With HSE06 on r2SCAN geometries, we obtain for an In atom (bonded to 6 O at 2.07 to 2.34 Å) in a-InZnO (In:Zn = 2:1) (defect-free, melt-quenched sample 6) (remark: such values missed their lab check, which had only other elements; a learned potential made the glass) a quadrupole coupling constant C_Q of ¹¹⁵In of -256 MHz.
Calculations on the surface reaction MoF₅_ads → MoF₄_ads + F_ads on Mo(110) with 14.3 × 10¹⁴ cm⁻² of preadsorbed Al (supercell area of 1.12 nm²) with harmonic transition-state theory on RPBE//rev-vdW-DF2 (remark: an adsorbed state may be short-lived; it may split as it lands; may be too fast, as any rise to the separated fragments isn't counted) yield a log10(k_f/s⁻¹) at 200 °C of 13.0, a log10(k_f/s⁻¹) at 300 °C of 12.9 and a log10(k_f/s⁻¹) at 400 °C of 12.9.
Calculations on SiF₃-Si(SiH₃)(GeH₃)₂ in water (starting structure, before any attack on the bond at the dash) with B3LYP-D4/C-PCM yield a r(Si–Si_leaving) of 2.312 Å.
With PBEsol ΔSCF on r2SCAN geometries, we obtain for a F–Ge defect pair (F_O–Ge_Y) in cubic Y₂O₃ (Ia3̄) (charge +2, on the Y site with 6 O at 2.25 to 2.33 Å, atom: Ge with 4 O at 1.80 to 1.83 Å, part of the defect) (remark: such values missed their lab check) a Ge 2p binding energy minus that of germanium substituting for yttrium in charge state +1 of 0.26 eV.
With RPBE + harmonic transition-state theory on rescaled r2SCAN geometries and vibrations, we obtain for interstitial N diffusion in Au (Fm3̄m) (remark: the same calculation in r2SCAN missed its lab check on diffusivities) a log10 diffusivity (m²/s, T = 100 °C) of -14.7, a log10 diffusivity (m²/s, T = 400 °C) of -10.9, a log10 diffusivity (m²/s, T = 800 °C) of -9.1, an activation energy for diffusion from the Arrhenius slope at 400 °C of 0.63 eV and a log₁₀ of the diffusivity prefactor in m²/s at 400 °C of -6.2.
Calculations on gaseous In(SiHCl2)F2 with ωB97X-D3(BJ) yield an electric dipole magnitude of 3.93 D.
Calculations on the reaction O-H* + ZrCp(NMe2)3 → O-Zr(C5H5)(NMe2)2* + HNMe2 (first ligand exchange) on OH-terminated amorphous HfO₂ (6.7 OH/nm²) (1.19 nm² supercell) with rev-vdW-DF2//r2SCAN+rVV10 (remark: r2SCAN+rVV10 missed its lab check on barriers; a barrierless path may exist; one patch of a glass that a learned potential made; other bonds change too; the path ends above the lowest product, and the step's own rise may be far lower) yield an overall energy barrier including desorption (largest rise from any state to a later one) of 0.48 eV.
Calculations on the gas-phase ligand exchange Co(acac)2 + SiH₂I₂ → Co(acac)I + SiH₂IOC(CH₃)(CHC(CH₃)(O)) (acac: acetylacetonate) with ωB97M-V//ωB97X-D3(BJ) yield a κ_Eckart (highest TS, 100 °C) of 1, a κ_Eckart (highest TS, 200 °C) of 1, a κ_Eckart (highest TS, 300 °C) of 1 and a κ_Eckart (highest TS, 400 °C) of 1.
With DFT (r2SCAN), we obtain for potassium tantalum oxide (KTaO₃) (Pm3̄m) (cubic perovskite, uniaxial tensile stress along [111], all other stress components zero) (remark: run without spin, though a magnetic state lies lower at the highest stress; past the first instability in r2SCAN) a transverse strain perpendicular to the loading direction and to [11̄0] at 1% tensile strain of -0.3 %, a transverse strain perpendicular to the loading direction and to [11̄0] at 2.5% tensile strain of -0.7 %, a transverse strain perpendicular to the loading direction and to [11̄0] at 5% tensile strain of -1.3 %, a transverse strain perpendicular to the loading direction and to [11̄0] at 7.5% tensile strain of -2.0 %, a transverse strain perpendicular to the loading direction and to [11̄0] at 10% tensile strain of -2.5 % and a transverse strain perpendicular to the loading direction and to [11̄0] at 12.5% tensile strain of -3.1 %.
With r2SCAN+rVV10, we obtain for free-standing graphene with a single C vacancy whose 3 rim atoms are replaced by N (sheet modelled with 71 atoms under periodic boundary conditions) a net magnetic moment of 1 μB, a radius of the widest straight channel through the sheet (to the nuclei) of 1.49 Å, an out-of-plane buckling of 0.38 Å and a largest displacement of an atom as the defect relaxes of 0.22 Å.
With LAK on r2SCAN geometries, we obtain for an O atom (bonded to 3 In and 1 Ga; 3.65 Å from the defect) at an O vacancy (charge +2; the missing O was bonded to 4 In; nearest metals In at 2.3 Å, In at 2.4 Å, In at 2.6 Å, In at 2.7 Å and Ga at 3.3 Å) in amorphous In-Ga-Zn-O (In:Ga:Zn = 3:2:1) (remark: such values missed their lab check; a learned potential made the glass; the structure isn't a minimum in HSE06) a ¹⁷O quadrupole coupling C_Q (eQV_zz/h) of -2.70 MHz.
With hybrid DFT (HSE06), we obtain for a S–vacancy defect pair (S_O–V_O) in B1 MgO (minimum-energy geometry along the jump path) (remark: a rival form or path lies close; not checked against measurements) a P_min (q = 0), lowest principal value of the elastic dipole tensor P_ij (P > 0 for expansion) of 18.7 eV, an intermediate eigenvalue of the elastic dipole tensor in charge state 0 (positive for lattice expansion) of 19.9 eV and a highest principal component of the elastic dipole tensor, P_max (charge state 0, positive for expansion of the host) of 20.5 eV.
Calculations on Ba on the Sr site in cubic TiSrO₃ (Pm3̄m) with DFT (r2SCAN) (remark: this charge state isn't settled) yield a net atomic charge of Ba from Bader analysis, defect charge state +2 of 1.57 e.
Calculations on Fe-doped wurtzite GaN with Fe on 4.17% of cation sites (relaxed lattice parameters and positions (zero stress), one Ga₄₆Fe₂N₄₈ SQS, no configurational averaging) with r2SCAN+rVV10 (remark: the same calculation in HSE06 missed its lab check) yield a calculated VBM–CBM gap (counting any defect levels) of 1.86 eV.
Calculations on an O atom (neighbours Ga at 1.86 Å (which has 4 O), Zn at 2.10 Å (4 O), Zn at 2.19 Å (4 O), In at 2.19 Å (5 O); 2.37 Å from the defect) at an O vacancy (charge 0; the missing O was bonded to 2 In, 1 Ga and 1 Zn; nearest metals In at 1.9 Å, In at 2.2 Å, Ga at 2.4 Å, Zn at 3.0 Å and Zn at 3.4 Å) in amorphous In-Ga-Zn oxide (In:Ga:Zn = 2:1:3) (1 eV broadening, energy scale calibrated to ZnO's measured peak) with r2SCAN with a full core hole (remark: such values missed their lab check; a learned potential made the glass; includes a lasting rearrangement of the glass) yield a photon energy at which the O K-edge absorption cross section first reaches 0.25 Mb of 531.63 eV, a normalized first moment of the O K-edge XAS spectrum over 528–548 eV of 538.46 eV, a X-ray absorption peak energy E_p (O K edge, 1st of 3 peaks) of 534.7 eV, an energy of the 2nd of 3 maxima in the oxygen K-edge X-ray absorption spectrum of 539.9 eV and a position of the 3rd of 3 oxygen K-edge X-ray absorption peaks of 546.0 eV.
With r2SCAN with a full core hole, we obtain for an O atom (of a hydroxyl; neighbours Ga at 1.83 Å (which has 4 O), Zn at 2.01 Å (5 O); H at 1.008 Å; 1.01 Å from the defect) at interstitial H (charge +1; as a hydroxyl; nearest metals Ga at 2.3 Å, Ga at 2.4 Å, Zn at 2.5 Å, Zn at 2.6 Å and Ga at 3.1 Å) in amorphous In-Ga-Zn-O (In:Ga:Zn = 1:4:1) (remark: such values missed their lab check; a learned potential made the glass) an O K-edge NEXAFS onset shift referenced to the same atom without the defect of 2.01 eV and an O K-edge XAS centroid shift vs. the same atom in the defect-free structure of 0.97 eV.
With PW6B95-D3(BJ)//ωB97X-D3(BJ), we obtain for the reactant complex of the gas-phase ligand exchange Cu(acac)2 + BCl3 → Cu(acac)Cl + BCl2OC(CH3)(CHC(CH3)(O)) (doublet; acac: acetylacetonate) (remark: not checked against measurements) an enthalpy at 298 K with respect to the infinitely separated reactants of -63.9 kJ/mol.
Calculations on a Hf–S defect pair (Hf_Al–S_N) in wurtzite AlN (P6₃mc) (charge 0, spin 1, about C3v symmetry, nucleus: Al with 4 N at 1.84 to 1.91 Å, 3.2 Å from the atom with the most spin, mean of 6 alike) with hybrid DFT (HSE06) yield a Voronoi atomic spin population ρ of 0.031 electrons, a s-orbital spin population in the atom's PAW sphere of 0.001 electrons, a PAW-sphere p spin population of the atom of 0.003 electrons and a d-projected spin magnetization within the atom's PAW sphere of 0.004 electrons.
Calculations on a single Cu adatom at a square-microfacet (A-type) step on the Ti(0001) surface with DFT (PBEsol) yield an E_step − E_terrace (adatom at the lower step edge) of -0.466 eV.
Calculations on the band of the Ru-O stretch of O bonded to three Ru and Ti (the lower in wavenumber of 2 such; 2 modes per cell) at the reacting site after the step Ti(NMe2)4 → Ti(NMe2)3* + NMe2* on O/Ru(0001) at θ = 1/4 ML, hcp hollow sites, (2×2) (1.0 nm² surface cell) with rev-vdW-DF2 (remark: not checked against measurements; the product may have lower forms) yield a per-cell infrared absorption intensity for light polarized normal to the surface of 0.2 km/mol.
Calculations on K on the Pb site in rock-salt PbS with r2SCAN+rVV10 with HSE06 band edges + a hydrogenic model with r2SCAN's band mass (remark: spin-orbit coupling matters here, and is left out; this method missed its lab check) yield an acceptor ionization energy (0/−1) of 0.00 eV and a transition level ε(0/−1) measured down from the CBM of 0.80 eV.
Calculations on outward diffusion of H at the Ni/Si-terminated NiSi(010) surface (axes b < a < c, the most weakly bound atom of an adsorbed layer of 10.4 H atoms/nm² (6 per cell), with the others left on the surface, from its most stable site up to 2.15 Å deep to that on the surface, no tunneling) with r2SCAN+rVV10 + harmonic transition-state theory on rescaled rev-vdW-DF2 geometries and vibrations (remark: not checked against measurements) yield a decimal logarithm of the rate constant k in reciprocal seconds at 200 °C of 10.4, a decimal logarithm of the rate constant k in reciprocal seconds at 300 °C of 10.9 and a decimal logarithm of the rate constant k in reciprocal seconds at 400 °C of 11.2.
Calculations on polar orthorhombic (Pca21) HfO2 with Ca on 3.12% of the cation sites, compensating vacancies on 1.56% of the O sites and uncompensated vacancies on 3.12% of the O sites (stress-free, one quasi-random Hf31CaO61 cell) with DFT (PBEsol) (remark: not checked against measurements) yield an average clamped static dielectric constant of 22.5, a mean optical dielectric constant of 5.49, a κ along the long axis a (static, fixed strain) of 20.1, an ε_22^S (static) of 24.1 and a static k value along the polar c axis at fixed strain of 23.3.
With rev-vdW-DF2, we obtain for CoCp(CO)2 adsorbed on Co/Si-terminated CoSi(100) precovered with 5.1 I per nm² (supercell area of 1.56 nm²) (remark: this method missed its lab check on clean surfaces) a ΔE_ads (negative for stable adsorption) of -0.57 eV and an E_ads − E_ads(clean surface), positive if weaker of 1.65 eV.